{"compound": "InSnCrCl6", "space_group": "P3", "system": "+4.5% shear strain between [1-100] and [11-20]", "method": "rVV10", "remark": "doubtful", "mh* (harmonic average over directions) [m₀]": 2.034}
{"compound": "Hf4CrN5", "space_group": "R-3m", "method": "GGA-PBEsol", "formation energy [eV atom⁻¹]": -1.67}
{"compound": "orthorhombic MgAg2GeSe4", "space_group": "Ama2", "method": "HSE", "computed Eg [eV]": 0.00}
{"compound": "orthorhombic Cd2Hg3S2Te3", "space_group": "Imm2", "system": "at 6 GPa", "method": "r²SCAN", "a-axis lattice constant [Å]": 4.029, "length of lattice vector b [Å]": 5.692, "c-axis length [Å]": 20.41, "mass density [g/cc]": 9.038, "average nearest-neighbor distance [Å]": 2.770, "shortest Hg–neighbor distance in the first coordination shell [Å]": 2.694}
{"compound": "monoclinic MgGaSiN3", "space_group": "Cc", "system": "-1% biaxial strain in the (001) plane", "method": "GGA-PBEsol", "electron effective mass [m₀]": 0.31}
{"compound": "tetragonal La-Au-Al compound LaAu4Al3", "space_group": "P4/mmm", "system": "on the lattice of LaAu4Ga3", "method": "r²SCAN", "remark": "doubtful", "density of states N(E) averaged over approximately EF ± 0.2 eV [states/eV per atom]": 0.492}
{"compound": "cubic ruthenium platinum phosphide (RuPtP)", "space_group": "F-43m", "method": "rev-vdW-DF2", "remark": "doubtful: it includes the strain energy of another functional's geometry", "formation energy [eV atom⁻¹]": -0.42}
{"compound": "In2Al4P3Sb3", "space_group": "P3m1", "method": "r²SCAN", "a-axis lattice constant [Å]": 4.208, "c-axis length [Å]": 20.74, "mass density [g/cc]": 4.154, "average nearest-neighbor distance [Å]": 2.498}
{"compound": "tetragonal KNaCdSnS4", "space_group": "I-4", "system": "+1.5% shear strain between [100] and [001]", "method": "PET-OMat-S (machine-learned potential)", "elastic strain energy [meV per atom]": 0.257, "σ_shear [GPa]": 0.193}
{"compound": "orthorhombic molybdenum cobalt germanide (MoCoGe)", "space_group": "Pnma", "method": "r²SCAN", "mass density [g/cc]": 9.540, "average nearest-neighbor distance [Å]": 2.392, "a-axis lattice constant [Å]": 6.126, "length of lattice vector b [Å]": 3.690, "c-axis length [Å]": 7.007, "avg. NN distance at the Mo site (11 neighbors) [Å]": 2.739}
{"compound": "triclinic Cr-Al compound Cr4Al11", "space_group": "P-1", "system": "at 12 GPa", "method": "PBEsol+DMFT", "remark": "doubtful: the cells may differ in a second way, such as a distortion that only some of them made, so their differences needn't come from the stated change", "maximum PM-phase persistent d-shell moment [Bohr magnetons]": 0.432, "maximum equal-time d-shell moment [Bohr magnetons]": 1.991}
{"compound": "Nb2SSeTe2", "space_group": "P3m1", "system": "P3m1 order with 31% unlike pairs", "method": "r2SCAN+D3(BJ)", "a-axis lattice constant [Å]": 3.536, "c-axis length [Å]": 13.29, "mass density [g/cc]": 6.371, "average nearest-neighbor distance [Å]": 2.621}
{"compound": "orthorhombic ordered Al0.5Ga0.5B2", "space_group": "Immm", "method": "HSE", "remark": "doubtful: it includes the strain energy of another functional's geometry", "formation energy [eV atom⁻¹]": 0.18}
{"compound": "Mg3IrO6", "space_group": "R-3", "system": "+2% biaxial strain in the (0001) plane", "method": "GGA-PBEsol", "volume per atom [A^3/atom]": 11.0}
{"compound": "orthorhombic barium strontium hafnium sulfide (BaSrHfS4)", "space_group": "Cmmm", "system": "+1% biaxial strain in the (001) plane", "method": "M08-HX", "computed Eg [eV]": 3.99}
{"compound": "tetragonal calcium tin sulfide (CaSnS2)", "space_group": "P4/nmm", "system": "started as Pmn21", "method": "GGA-PBEsol", "B0 [GPa]": 60}